* Pd2NbIn (space group P4/mmm): r²SCAN closest Pd–Nb contact distance 2.83 angstrom, closest Pd–In contact distance 2.85 angstrom
* molybdenum zinc aluminum carbide Mo4ZnAlC2 (space group P-6m2): r²SCAN closest Mo–C contact distance 2.10 angstrom, closest Mo–Al contact distance 2.77 angstrom, closest Mo–Zn contact distance 2.78 angstrom
* intermetallic Sc3Hf2Al3 (space group Immm): r²SCAN closest Hf–Al contact distance 2.88 angstrom, closest Sc–Al contact distance 2.91 angstrom
* radium manganese niobium oxide Ra2MnNbO6 (space group I4/mmm): r²SCAN+U closest Mn–O contact distance 1.96 angstrom, closest Nb–O contact distance 1.96 angstrom, closest Ra–O contact distance 2.83 angstrom
* Ta4Ir5Zn (space group P4/mmm): r²SCAN closest Ir–Zn contact distance 2.65 angstrom, closest Ta–Ir contact distance 2.72 angstrom
* intermetallic Y2NiIrIn4 (space group Amm2): r²SCAN closest Ni–In contact distance 2.66 angstrom, closest Ir–In contact distance 2.75 angstrom, closest Y–Ni contact distance 2.93 angstrom, closest Y–Ir contact distance 2.98 angstrom
* sodium yttrium actinium telluride Na3Y2AcTe6 (space group C2/m): r²SCAN+rVV10 closest Y–Te contact distance 3.10 angstrom, closest Na–Te contact distance 3.13 angstrom, closest Ac–Te contact distance 3.28 angstrom
* intermetallic Hf6InSn (space group P4/mmm): r²SCAN distance between nearest hafnium atoms 3.12 angstrom, closest Hf–In contact distance 3.12 angstrom, closest Hf–Sn contact distance 3.12 angstrom
* C14H18N4 (space group Pc): r²SCAN+rVV10 closest H–N contact distance 1.03 angstrom, closest C–H contact distance 1.08 angstrom, closest C–N contact distance 1.29 angstrom, distance between nearest nitrogen atoms 1.37 angstrom, distance between nearest carbon atoms 1.38 angstrom
* nickel zinc germanide NiZnGe (space group I4/mmm): r²SCAN closest Ni–Ge contact distance 2.42 angstrom, closest Ni–Zn contact distance 2.43 angstrom
* C11H20Cl2GeN2 (space group Cc): r²SCAN+rVV10 closest H–C contact distance 1.09 angstrom, closest N–C contact distance 1.35 angstrom, distance between nearest carbon atoms 1.37 angstrom, closest Ge–C contact distance 2.09 angstrom, closest Ge–Cl contact distance 2.31 angstrom
* iron scandium plutonium oxide FeSc2PuO8 (space group Cmmm): r²SCAN+U closest Fe–O contact distance 1.94 angstrom, closest Pu–O contact distance 1.97 angstrom, closest Sc–O contact distance 2.02 angstrom
* sodium technetium chloride Na3TcCl7 (space group Cm): r²SCAN+rVV10 closest Tc–Cl contact distance 2.35 angstrom, closest Na–Cl contact distance 2.56 angstrom
* intermetallic RhCu2 (space group P-3m1): r²SCAN distance between nearest copper atoms 2.51 angstrom, distance between nearest rhodium atoms 2.62 angstrom
* intermetallic Mn3Rh13 (space group Amm2): r²SCAN closest Mn–Rh contact distance 2.67 angstrom, distance between nearest rhodium atoms 2.67 angstrom
* CsTlB2Cl8 (space group R-3): r²SCAN+rVV10 closest B–Cl contact distance 1.86 angstrom, closest Tl–Cl contact distance 3.25 angstrom, closest Cs–Cl contact distance 3.52 angstrom
* intermetallic Ti5RhPd4 (space group P4/mmm): r²SCAN closest Ti–Rh contact distance 2.68 angstrom, closest Ti–Pd contact distance 2.77 angstrom
* manganese gold protactinium oxide MnAuPaO6 (space group P4_2nm): r²SCAN+U closest Mn–O contact distance 1.82 angstrom, closest Au–O contact distance 2.02 angstrom, closest Pa–O contact distance 2.10 angstrom
* francium silver bismuth bromide Fr2AgBiBr6 (space group Fm-3m): r²SCAN+rVV10 closest Ag–Br contact distance 2.79 angstrom, closest Bi–Br contact distance 2.85 angstrom, closest Fr–Br contact distance 3.98 angstrom
* calcium lanthanum germanide Ca3La3Ge4 (space group Amm2): r²SCAN distance between nearest germanium atoms 2.56 angstrom, closest Ca–Ge contact distance 3.12 angstrom, closest La–Ge contact distance 3.23 angstrom
* K2NiCl3F (space group Immm): r²SCAN+U closest Ni–F contact distance 2.04 angstrom, closest Ni–Cl contact distance 2.44 angstrom, closest K–Cl contact distance 3.06 angstrom
* Cs2Se2Cl (space group C2/m): r²SCAN+rVV10 distance between nearest selenium atoms 2.50 angstrom, closest Cs–Cl contact distance 3.31 angstrom
* Li6PdH8 (space group Fm-3m): r²SCAN closest Pd–H contact distance 1.78 angstrom, closest Li–H contact distance 2.01 angstrom
* Ba4Sr8Ca (space group R-3m): r²SCAN closest Ba–Sr contact distance 4.09 angstrom, closest Sr–Ca contact distance 4.09 angstrom, distance between nearest strontium atoms 4.20 angstrom
* Sc6MgRh5 (space group Immm): r²SCAN closest Sc–Rh contact distance 2.76 angstrom, closest Sc–Mg contact distance 2.87 angstrom
* (NH4)2Zn2P6O18·8H2O (space group P-1): r²SCAN+rVV10 closest H–O contact distance 0.97 angstrom, closest N–H contact distance 1.03 angstrom, closest P–O contact distance 1.48 angstrom, closest Zn–O contact distance 2.02 angstrom
* Pt2MnGa (space group I4/mmm): r²SCAN closest Pt–Ga contact distance 2.71 angstrom, closest Pt–Mn contact distance 2.71 angstrom
* G-phase Ta6Co16Ge7: r²SCAN closest Co–Ge contact distance 2.31 angstrom, closest Ta–Co contact distance 2.75 angstrom
* C8H8CdN4S2 (space group C2/c): r²SCAN+rVV10 closest N–H contact distance 1.02 angstrom, closest C–H contact distance 1.08 angstrom, closest C–N contact distance 1.17 angstrom, distance between nearest carbon atoms 1.39 angstrom, closest C–S contact distance 1.63 angstrom, closest Cd–N contact distance 2.29 angstrom
* Mg3Rh4Sb (space group R-3m): r²SCAN closest Rh–Sb contact distance 2.63 angstrom, closest Mg–Rh contact distance 2.65 angstrom
* C11H11N3S2 (space group P-1): r²SCAN+rVV10 closest H–N contact distance 1.03 angstrom, closest C–H contact distance 1.08 angstrom, closest C–N contact distance 1.31 angstrom, distance between nearest carbon atoms 1.36 angstrom, closest C–S contact distance 1.68 angstrom
* intermetallic Sc3Ni8Al (space group R3m): r²SCAN distance between nearest nickel atoms 2.37 angstrom, closest Ni–Al contact distance 2.72 angstrom, closest Sc–Ni contact distance 2.73 angstrom